First-principles data

1. TiTa2Cr (P4/mmm): MS1 near-Fermi-level density of states (DOS, window half-width ≈ 0.2 eV) 1.294 states/eV per atom, mean Fermi speed 3.551 10⁵ m/s
2. ScZn3 (P63/mmc), on the lattice of TiZn3: DFT (LDA) near-Fermi-level density of states (DOS, window half-width ≈ 0.2 eV) 0.504 states/eV per atom
3. V2ZnN (P63/mmc): DFT (LDA) near-Fermi-level density of states (DOS, window half-width ≈ 0.2 eV) 0.705 states/eV per atom
4. tetragonal TiRh2Ge2 (I4/mmm), +2% biaxial strain in the (001) plane: TM near-Fermi-level density of states (DOS, window half-width ≈ 0.2 eV) 0.632 states/eV per atom
5. monoclinic FeNi2Te4 (C2/m), at 5 GPa: DFT-r2SCAN (remark: doubtful: the average over energy may be far from the value at the Fermi level itself, and can even change the other way) near-Fermi-level density of states (DOS, window half-width ≈ 0.2 eV) 0.699 states/eV per atom
6. HfSc3Ir2 (Fmm2), on the lattice of HfSc3Co2: DFT-r2SCAN near-Fermi-level density of states (DOS, window half-width ≈ 0.2 eV) 1.004 states/eV per atom
7. orthorhombic Mo5RuCuAl (Pmm2): DFT-HSE06 near-Fermi-level density of states (DOS, window half-width ≈ 0.2 eV) 0.444 states/eV per atom
8. orthorhombic NbP2 (Immm): DFT-PBEsol near-Fermi-level density of states (DOS, window half-width ≈ 0.2 eV) 0.142 states/eV per atom, direction-averaged Drude plasma frequency 1.712 eV, product of resistivity and electron mean free path, averaged over directions 71.65 10⁻¹⁶ Ω m²
9. hexagonal NiAl2 (P-62m): HSE03 near-Fermi-level density of states (DOS, window half-width ≈ 0.2 eV) 0.315 states/eV per atom
10. monoclinic TiTaAl6 (C2/m): DFT-HSE06 near-Fermi-level density of states (DOS, window half-width ≈ 0.2 eV) 0.253 states/eV per atom
11. rhombohedral Ta4Mo (R-3m), +2.25% uniaxial strain along [11-20]: rev-vdW-DF2 near-Fermi-level density of states (DOS, window half-width ≈ 0.2 eV) 1.094 states/eV per atom
12. SrAu3Zn2 (P6/mmm): AM05 near-Fermi-level density of states (DOS, window half-width ≈ 0.2 eV) 0.386 states/eV per atom
13. Ti4O (Pm-3m), on the lattice of Zr4O: DFT-HSE06 near-Fermi-level density of states (DOS, window half-width ≈ 0.2 eV) 0.590 states/eV per atom
14. rhombohedral GaSb3STe5 (R3m): MS2 near-Fermi-level density of states (DOS, window half-width ≈ 0.2 eV) 0.137 states/eV per atom
15. tetragonal PtNiAl2 (I-4m2): DFT-r2SCAN near-Fermi-level density of states (DOS, window half-width ≈ 0.2 eV) 0.230 states/eV per atom, mean Fermi speed 8.015 10⁵ m/s, direction-averaged Drude plasma frequency 5.644 eV, bare in-plane plasma frequency ωp,ab 6.235 eV, c-axis unscreened plasma energy 4.219 eV, product of resistivity and electron mean free path, averaged over directions 13.52 10⁻¹⁶ Ω m²
16. SrMgIrGa (R3m): rVV10 near-Fermi-level density of states (DOS, window half-width ≈ 0.2 eV) 0.608 states/eV per atom
17. cubic NbS (Pm-3m): DFT (LDA) near-Fermi-level density of states (DOS, window half-width ≈ 0.2 eV) 0.487 states/eV per atom
18. orthorhombic RuOI2 (Immm): vdW-DF3-opt2 near-Fermi-level density of states (DOS, window half-width ≈ 0.2 eV) 0.489 states/eV per atom, mean Fermi speed 5.154 10⁵ m/s
19. cubic Ru2GaGe (Fm-3m): revTPSS near-Fermi-level density of states (DOS, window half-width ≈ 0.2 eV) 0.550 states/eV per atom, mean Fermi speed 5.116 10⁵ m/s
20. orthorhombic ordered Nb0.5Ta0.5WSi (Fmm2), on the lattice of HfTaW2Si2: DFT-r2SCAN near-Fermi-level density of states (DOS, window half-width ≈ 0.2 eV) 0.719 states/eV per atom
21. tetragonal ScNi2Al (P4/mmm): optB86b-vdW near-Fermi-level density of states (DOS, window half-width ≈ 0.2 eV) 0.641 states/eV per atom, mean Fermi speed 4.428 10⁵ m/s
22. cubic MgScIrCu (F-43m): revTPSS near-Fermi-level density of states (DOS, window half-width ≈ 0.2 eV) 0.538 states/eV per atom, mean Fermi speed 5.014 10⁵ m/s
23. orthorhombic VW2NbC4 (Cmmm): r²SCAN+SOC near-Fermi-level density of states (DOS, window half-width ≈ 0.2 eV) 0.471 states/eV per atom
24. orthorhombic TaMoGe2Si2 (Amm2): r²SCAN+SOC near-Fermi-level density of states (DOS, window half-width ≈ 0.2 eV) 0.264 states/eV per atom
25. cubic CaAg2La (Fm-3m): DFT-HSE06 near-Fermi-level density of states (DOS, window half-width ≈ 0.2 eV) 0.585 states/eV per atom, mean Fermi speed 5.714 10⁵ m/s
26. rhombohedral Li4CaN2 (R-3m): DFT-r2SCAN near-Fermi-level density of states (DOS, window half-width ≈ 0.2 eV) 0.368 states/eV per atom
27. TaNbGe (I4mm): DFT-HSE06 near-Fermi-level density of states (DOS, window half-width ≈ 0.2 eV) 0.317 states/eV per atom, mean Fermi speed 6.524 10⁵ m/s
28. orthorhombic ordered Hf0.5Zr0.25Ti0.25N (Pmm2): LAK near-Fermi-level density of states (DOS, window half-width ≈ 0.2 eV) 0.336 states/eV per atom
29. cubic ordered Hf0.25Zr0.75C (Pm-3m): rSCAN near-Fermi-level density of states (DOS, window half-width ≈ 0.2 eV) 0.124 states/eV per atom
30. rhombohedral WMo6 (R-3m): DFT-r2SCAN near-Fermi-level density of states (DOS, window half-width ≈ 0.2 eV) 0.542 states/eV per atom
31. Hf4AsGaN2 (P-6m2), on the lattice of Hf4AuGaN2: DFT-PBEsol near-Fermi-level density of states (DOS, window half-width ≈ 0.2 eV) 0.377 states/eV per atom
32. orthorhombic V2Zn5Fe (C222), on the lattice of V2AlZn5: DFT-PBEsol (remark: doubtful) near-Fermi-level density of states (DOS, window half-width ≈ 0.2 eV) 0.804 states/eV per atom, spin polarisation in the vicinity of the Fermi level -27.17 %, maximum atom-resolved spin moment 2.257 Bohr magnetons